Calculated properties

Task: estimate the DD-r²SCAN result for Ta on Al's site in α-Al2O3 [R-3c] (net spin 3 μB at charge -1 and 2 μB at charge -2).
Answer: total mass-weighted distortion ΔQ (-1/-2) 6.48 amu^½ Å and largest shift in atomic position between the relaxed -1 and -2 charge states 1.10 Å

Q: What does rev-vdW-DF2 give for an ordered monolayer of the thiol C6H6S (R-SH → RS* + H*, R = phenyl, H* on a surface anion) on bare rutile TiO2(110) (2.61 molecules per nm², 1 per cell) (remark: this kind of calculation missed its lab check; sensitive to the slab's thickness; such changes were mostly too negative)?
A: The ΔΦ (vacuum level shift, no band bending) is -0.55 eV.

Task: estimate the r²SCAN+rVV10 result for antipolar Pbca-ZrO2 with 12.5% of the host cations replaced by scandium and 3.12% of the oxygen sites left vacant to compensate (clamped to the polar phase's (111) plane at 0% biaxial strain, in its own lowest orientation, one quasi-random Zr28Sc4O62 cell) (remark: not checked against measurements).
Answer: minimum pseudocubic lattice parameter 5.037 Å, length of the middle pseudocubic axis 5.108 Å and largest of the three pseudocubic cell lengths 5.232 Å

Task: estimate the binary-encounter-Bethe (BEB) theory on Hartree-Fock orbitals with an ωB97M-V threshold result for gaseous GeMe(SiH3) (name: methyl(silyl)germanium) (remark: this method missed its lab check).
Answer: peak total electron-impact ionisation cross-section 11.7 Å²

Q: What does DD-PBE0 on HSE06 geometries give for substitutional Zn on the Si site in 3C-silicon carbide [F-43m, No. 216] (3C polytype, charge -1, spin 1/2, about C3v symmetry, nucleus: Zn with 4 C at 2.01 to 2.19 Å, part of the defect, 2.19 Å from the atom with the most spin) (remark: the isotropic part lacks core polarization)?
A: The isotropic part of the zinc-67 hyperfine coupling is -30.8 MHz and the axial hyperfine parameter b(⁶⁷Zn) (where A∥ = a + 2b) is 11.3 MHz.

Task: estimate the r²SCAN ΔSCF on r²SCAN+rVV10 geometries result for an S atom (in CH3O3S; bonded to 3 O and C; accepting an H bond from O) of reacted MeSO3H (split into CH3O3S (on Cu) and H (on O)) on bare Cu2O (111) substrate (coverage 0.81 per nm²) (remark: its lab check passed, but had no case like this; another termination may be more stable; the surface is metastable, as it has a lower form; includes a rearrangement of the slab; other products may be lower; less sure, as electrons probably drifted into a level that the hole pulls down).
Answer: EB(S 2p3/2) (adsorbate-free surface E_vac = 0, calibrated to one experimental line) 173.23 eV

Q: What does harmonic transition-state theory on r²SCAN+rVV10//rev-vdW-DF2 give for H2* + Cl* → HCl* + H* on Al/Rh-terminated RhAl(110) with a Cl precoverage of 6.9 per nm² (1.01 nm² cell) (remark: the same calculation in rev-vdW-DF2 missed its lab check on clean surfaces' barriers; an adsorbed state may be short-lived)?
A: The log10 of the reverse reaction rate per site in s⁻¹ at unit coverages and 300 °C is 7.4.

Task: estimate the transition-state theory on PBEsol result for a single W atom adsorbed on the Ti(0001) surface at a biaxial tensile strain of 3% (remark: not checked against measurements; functionals disagree on its spin; the prefactor is assumed, and may be tenfold off; only a scale, as the barrier is under 3 kT).
Answer: k_hop per path along the easiest direction (T = 400 °C) 8.7e+11 s⁻¹

Q: What does rev-vdW-DF2 on r²SCAN+rVV10 geometries give for the reaction Si-O + NH3 → Si-NH2 + H-O of one molecule with one Si-O bond in amorphous Zn2SiO4 (lowest found in a search over such bonds) (remark: barely checked against measurements; a learned potential made the glass; probably about 0.2 eV too low, to judge by coupled cluster on molecules; the search is unsure in glasses with a metal; includes a lasting rearrangement of the glass)?
A: The energy of the transition state with respect to the separated reactants (free molecule and glass) is 0.46 eV.

Task: estimate the LC-ωPBE-D3(BJ)/SMD//B3LYP-D4 with no outer waters result for the aqueous conversion of [Te(H3SiO4)(OH)3] (seesaw, singlet, ligand bound by 1 O, protonated at O ×3) to [TeO(H3SiO4)(OH)(H2O)2] (square pyramidal, singlet, ligand bound by 1 O, protonated at O ×3) (balanced by liquid water; ligand, in any protonation state: silicate) (remark: not checked against measurements).
Answer: standard Gibbs free energy change at 25 °C 20.1 kJ mol⁻¹

Q: What does LAK with a full core hole on r²SCAN geometries give for an O atom (neighbours Ga at 1.82 Å (which has 4 O), Ga at 1.88 Å (5 O), Zn at 2.06 Å (5 O)) in amorphous In-Ga-Zn-O (In:Ga:Zn = 1:4:1) (defect-free, quenched sample 8, 1 eV broadening, energy scale calibrated to ZnO's measured peak) (remark: not checked against measurements; a learned potential made the glass)?
A: The O K-edge absorption intensity at the top of peak 1 of 2 (as a cross section) is 1.16 Mb and the O K-edge XAS peak cross-section (peak 2 of 2) is 0.95 Mb.

Task: estimate the r²SCAN result for interstitial Ti in cubic Sc2O3 [Ia-3].
Answer: Bader charge on Ti for defect charge state q = +4 2.23 e, Bader charge on Ti for defect charge state q = +3 1.95 e, Bader charge on Ti for defect charge state q = +2 1.60 e, Bader charge on Ti for defect charge state q = 0 1.23 e, Bader charge on Ti for defect charge state q = -1 1.00 e and Bader charge on Ti for defect charge state q = -2 0.84 e